Calculated properties

Q: What does r2SCAN+rVV10 give for a film of Au(100) on ZnGa2O4(100) (remark: this method failed a lab check: work of separation)?
A: The work of separation per unit area is 1.14 J m-2.

Task: estimate the r2SCAN+rVV10 with HSE06 band edges result for the Zn3Mo2O9(101)/ZnP2(001) interface, fit 2.
Answer: valence-band offset (Zn3Mo2O9 minus ZnP2) -2.26 eV and conduction-band offset (Zn3Mo2O9 minus ZnP2) 0.0181 eV